First-principles data

formula	space group	theory	formation enthalpy [eV/atom]
Sc3SnB5	#187	DFT-PBE	-0.74
Ac5SbSe4	#139	r²SCAN+rVV10	-2.02
chromium(III) borate	#62	DFT-PBE	-2.12
K2Ni2PtO6	#146	DFT-r2SCAN	-1.20